Simulation summary

Calculations on Hg5ZnS2Te4 [#156] with Stillinger-Weber (force field) yield an elastic stiffness constant C44 of 16.04 GPa, a Voigt-Reuss-Hill Poisson ratio ν_VRH of 0.349, a longitudinal sound velocity vl (polycrystalline) of 3.073 km/s, a transverse acoustic velocity vT in polycrystalline form of 1.480 km/s and a Debye temperature (elastic) of 160.1 K.